DFT results

monoclinic ZrO2 [P2_1/c, No. 14], silicon-for-zirconium substitution next to a titanium-for-zirconium substitution, most stable geometry for each charge state by HSE06 (remark: not checked against measurements) -> transition level above valence band (0/-1) 3.67 eV, pressure coefficient of the transition level's height above the valence band (0/-1) 14 meV/GPa, pressure coefficient of the transition level's depth below the conduction band (0/-1) -18 meV/GPa
Hf on Ta's site in amorphous Ta4N, mean over sites by PBEsol on r2SCAN geometries (remark: not checked against measurements; a learned potential made the glass; some hops don't start from their lowest state; sites were chosen for an easy hop of the host's atom) -> binding energy to a neighbouring Ta vacancy (positive if they attract) 0.31 eV, barrier to hop into a neighbouring Ta vacancy 0.36 eV, activation energy of the vacancy hop relative to Ta's own (barrier difference less binding) -0.72 eV